Simulation summary

Within HSE06, the (0 0 1) surface plane of AuCsTeSe2 (C2/c, monoclinic) (7.3 Å thick film) is found to have a calculated smallest direct gap of 2.477 eV.
The (1 0 0) surface plane of CdLiCsTe2 (I-4m2, tetragonal) (4.6 Å thick film) was studied in N12-SX, where its calculated smallest direct gap equals 2.821 eV.